Simulation summary

- Au₂In₂SnSb (P-4m2), Sb-site Bi, 1 in every 4 substituted: PET-OMAD-S (machine-learned potential) substitution energy 0.00 eV
- PbCdOCl2 (P21/c): SevenNet-0 (machine-learned potential) lowest optical phonon at the zone centre (negative if imaginary) 19.24 cm⁻¹